Simulation summary

hybrid DFT (HSE06) predicts that the (11-20) surface of PtB (platinum monoboride) in P-3m1, no. 164 (6.1-Å-thick slab) has a work function of 4.96 eV. BEEF-vdW gives the (100) surface of Cu2BSe3 in Cmc2_1, no. 36 (5.5-Å-thick slab) a work function of 5.47 eV.